Computed values

Task: estimate the r2SCAN molecular dynamics result for the recoil ejection of C from the surface of fully H-passivated, Si-terminated 4H-SiC(0001), one H per top Si (C held by 4 C-Si bonds to the surface, 2.10 Å below the outermost atom, knocked at 25° to the outward normal with a random open azimuth, 19.69 eV recoil, single trajectory, 0.98 nm² slab cell, 0 K).
Answer: mag. moment on the C (atomic spheres, 3.64 fs) 0.00 μB, mag. moment on the C (atomic spheres, 7.17 fs) 0.00 μB, mag. moment on the C (atomic spheres, 10.47 fs) 0.22 μB, mag. moment on the C (atomic spheres, 14.91 fs) 0.64 μB, mag. moment on the C (atomic spheres, 20.56 fs) 0.66 μB and mag. moment on the C (atomic spheres, 26.66 fs) 0.78 μB